Calculated properties

Task: estimate the HSE06 ΔSCF on r2SCAN geometries result for the Mg-Li pair (Mg_Si–Li_i) in quartz (SiO2) (P3221, #154) (charge -1, atom: Li with 4 O at 1.86 to 2.06 Å, part of the defect) (remark: such values missed their lab check, which had only other elements).
Answer: Li 1s core-level binding energy shift relative to interstitial Li in charge state +1 -3.06 eV